First-principles data

| Crystal | Space group | Case | Method | Remark | Theoretical energy gap [eV] |
|---|---|---|---|---|---|
| tetragonal NiPO4 | I41/a | external pressure of 6 GPa | HSE06 | doubtful | 1.51 |